Computed values

At the r²SCAN level, the 197Au Mössbauer spectrum of MgZrAu2Ga2 (P-6m2) shows a quadrupole splitting (Au) of 3.18 mm/s, a field gradient Vzz (Au) of 30.0 ×10²¹ V/m² and a field gradient's asymmetry (Au) of 0.00. According to r²SCAN, Au-197 Moessbauer spectrometry of monoclinic Ca8Au2N3 (C2/m) has a quadrupole splitting (Au) of 0.53 mm/s, a field gradient Vzz (Au) of 5.00 ×10²¹ V/m² and a field gradient's asymmetry (Au) of 0.17. According to r²SCAN, Au-197 Moessbauer spectrometry of monoclinic Sr8CuAu2 (C2/m) has a quadrupole splitting (Au) of -1.10 mm/s, a field gradient Vzz (Au) of -10.3 ×10²¹ V/m² and a field gradient's asymmetry (Au) of 0.25. According to r²SCAN, Au-197 Moessbauer spectrometry of orthorhombic SrAu (Pnma) has a quadrupole splitting (Au) of 1.44 mm/s, a field gradient Vzz (Au) of 12.7 ×10²¹ V/m² and a field gradient's asymmetry (Au) of 0.67. At the r2SCAN+rVV10 level, Au-197 Moessbauer spectrometry of orthorhombic K3AuI2 (Immm) shows a quadrupole splitting (Au) of 0.14 mm/s, a field gradient Vzz (Au) of 1.31 ×10²¹ V/m² and a field gradient's asymmetry (Au) of 0.05. According to r²SCAN, Au-197 Moessbauer spectrometry of tetragonal Sr2Cu3AuGa4 (P-4m2) has a quadrupole splitting (Au) of 0.50 mm/s, a field gradient Vzz (Au) of 4.69 ×10²¹ V/m² and a field gradient's asymmetry (Au) of 0.00. According to r²SCAN, Ir-193 Moessbauer spectrometry of orthorhombic HfCoIr (Imma) has a quadrupole splitting (Ir) of -3.51 mm/s, a field gradient Vzz (Ir) of -22.7 ×10²¹ V/m² and a field gradient's asymmetry (Ir) of 0.11. According to r²SCAN, Au-197 Moessbauer spectrometry of monoclinic Pd4AuB (C2/c) has a quadrupole splitting (Au) of 0.10 mm/s, a field gradient Vzz (Au) of 0.91 ×10²¹ V/m² and a field gradient's asymmetry (Au) of 0.21.